Computed values

r²SCAN with the gap of HSE06, with independent particles gives BaBi₂O₄ [C2/m] (gap: own, wavelength: 532, pitch: 239, height: 266) a film refractive index at 532 nm of 2.04 and an optical constant k of the film at 532 nm of 0.00.